{"formula": "Ti3Nb2Al2C3", "sg": "R3m", "case": "neutral carbon vacancy (site 3 of 3), 40-atom simulation cell", "xc": "r2SCAN+D3(BJ)", "electronic density of states near the Fermi level (within about 0.4 eV) [states/eV per atom]": 0.406}
{"formula": "Ge3Sb2Se3Te3", "sg": "P1", "case": "neutral germanium vacancy (site 2 of 3), 33-atom simulation cell", "xc": "HSE06", "electronic density of states near the Fermi level (within about 0.4 eV) [states/eV per atom]": 0.171}